First-principles data

## an extra Zr atom in amorphous Cu50Zr50, relaxed from the largest voids, mean over sites
r2SCAN results
remark: a learned potential made the glass
magnetic moment on Zr at its relaxed site: 0 Bohr magnetons
nearest-neighbour distance from Zr at its equilibrium position: 2.61 Å